Computed values

crystal & symmetry & case & functional & calculated bandgap [eV] \\
\hline
YInGe$_2$O$_7$ & C2, no. 5 & -1% biaxial strain parallel to (001) & mTASK & 5.18 \\